GaBP₂ (space group P4̄m2), ε_biax = -1% in the (001) plane / PET-MAD-S 1.6 (machine-learned potential) / energy relative to the unstrained cell 2.239 meV/atom / mean in-plane stress, positive in tension -2.337 GPa
Zn₆Cd₂S₇Se (space group P3m1), (0001) biaxial strain, ε∥ = +1.6%, ε⊥ = 0 / GGA-PBEsol / energy relative to the unstrained cell 4.289 meV/atom
TaFeSe₄, two-dimensional structure, uniaxial Δa/a0 = +3.6% at fixed transverse dimensions, with a the shortest lattice vector / PET-MAD-S 1.6 (machine-learned potential) / energy relative to the unstrained cell 9.387 meV/atom / uniaxial stress, positive in tension 2.614 N/m
Al₂Sc₄YN₇ (space group I4mm), ε_biax = -1.6% in the (100) plane / SevenNet-l3i5 (machine-learned potential) / energy relative to the unstrained cell 6.754 meV/atom / mean in-plane stress, positive in tension -6.191 GPa